Task: estimate the M05-2X result for CaPdCl6 (space group R-3m, #166) (remark: doubtful: the run may have ended in a false, metastable or unconverged electronic or spin state).
Answer: calculated Eg 4.49 eV

Task: estimate the BLYP result for Pt2B (space group P4/mmm, #123).
Answer: calculated Eg 0.00 eV

Task: estimate the GW (G0W0 from PBE) result for GaAl5P4As2 (space group Cm, #8).
Answer: calculated Eg 2.32 eV

Task: estimate the optB88-vdW result for hexagonal MnFeGe (+3% uniaxial strain along [1-100]).
Answer: calculated Eg 0.00 eV

Task: estimate the rVV10 result for carbon disulfide (CS2) (space group Pnma, #62).
Answer: calculated Eg 2.57 eV

Task: estimate the rev-vdW-DF2 result for InHCl2 (space group P21/m).
Answer: calculated Eg 2.47 eV

Task: estimate the r²SCAN result for ordered Sn0.75Ge0.25O2 (space group Immm, #71).
Answer: calculated Eg 1.72 eV

Q: What does r²SCAN give for Pb2Sn2S3Se (space group R-3m) (remark: doubtful: the gap is so narrow that the bands may be crossed or inverted)?
A: The calculated Eg is 0.08 eV.